{"compound": "RhCl(PF3)···HCl precursor complex on the gas-phase oxidative-addition pathway to RhHCl2(PF3)", "system": "triplet electronic state", "method": "ωB97M-V//ωB97X-D3(BJ)", "remark": "not checked against measurements", "relative enthalpy at 298 K (vs. separated reactants) [kJ mol⁻¹]": -44.6}